| Formula | Space group | System | Method | γ_surf [J m-2] |
|---|---|---|---|---|
| Na2Cu(SO4)2 | C2/m | (20-1) surface | r2SCAN+U | 0.2 |